orthorhombic PbSr3H2 [Cmcm, no. 63] by r²SCAN+rVV10 => Bader partial charge averaged over Sr sites 1.35 e, Bader partial charge averaged over Pb sites -2.46 e, Bader partial charge averaged over H sites -0.79 e